Computed values

[r2SCAN+rVV10] Nd(0001)/GeSb₂Te₄(0001): shortest distance across the interface = 2.93 angstrom, dipole potential step across the interface = -1.12 eV
[r2SCAN+rVV10] Mo(110)/FeAl₃Si₂(110): work of separation per unit area = 3.87 J m-2, shortest distance across the interface = 2.47 angstrom, work function difference (Mo minus FeAl₃Si₂) = 0.26 eV
[r2SCAN+rVV10] YSb(100)/InGaSb₂(001) [zincblende (100)]: shortest distance across the interface = 3.09 angstrom, dipole potential step across the interface = -0.24 eV
[r2SCAN+rVV10] orthorhombic SrZrO₃(001)/FeCo(110) (remark: an idealized interface; this method failed its lab check): inverse interfacial capacitance density at fixed ionic positions = -1.3 m²/F, EOT increase with ions held fixed = -0.5 angstrom
[r²SCAN] Zr3Pd on amorphous Al2O3 (remark: a learned potential made the glass): vacuum work function of the separated metal slab = 3.423 eV, work per unit area to separate the interface without relaxation = 3.688 J m-2
[r2SCAN+rVV10 with HSE06 band edges] Ti₂GaC(0001) contact on NdScO₃(100) (remark: this method failed a lab check: a barrier's change between two metals on one substrate; 4f levels left out): n-type barrier height = 1.30 eV, p-type barrier height = 4.82 eV
[r²SCAN] Pt2Si on BeTe(001): interfacial energy σ = 0.80 J m-2
[r2SCAN+rVV10 with HSE06 band edges] Ta₃N₅(001) deposited on ZnF₂(100): VBO (Ta₃N₅ relative to ZnF₂) = 4.01 eV, CBO (Ta₃N₅ relative to ZnF₂) = 0.10 eV
[r2SCAN+rVV10 with HSE06 band edges] Dy₂O₃(110) deposited on Mg₂Si(110) (remark: 4f levels left out): VBO (Dy₂O₃ relative to Mg₂Si) = -3.89 eV, CBO (Dy₂O₃ relative to Mg₂Si) = 1.06 eV
[r2SCAN+rVV10] Pn-3m SiC2N4(110) on F-43m GaN(110): work of separation per unit area = 0.58 J m-2, shortest distance across the interface = 1.37 angstrom, dipole potential step across the interface = -0.90 eV
[r2SCAN with HSE06 band edges] Ru in contact with ZnO(101̄0) (remark: this method failed its lab check): n-type barrier height = 0.24 eV, p-type barrier height = 2.26 eV; vs lab value: Ru on ZnO: Schottky barrier for electrons 0.76 eV (film)
[r2SCAN+rVV10] LaSb(100)/NbGa₃(101): work of separation per unit area = 1.76 J m-2, shortest distance across the interface = 2.56 angstrom, work function difference (LaSb minus NbGa₃) = -0.60 eV